DFT results

Q: What does mBJ give for orthorhombic Cd3Mg4O7 (Imm2)?
A: The hole effective mass (harmonic mean over directions) is 1.806 m0.

Task: estimate the GGA-PBE result for monoclinic Cd3MgSn2O8 (Pm) (remark: doubtful).
Answer: hole effective mass (harmonic mean over directions) 2.660 m0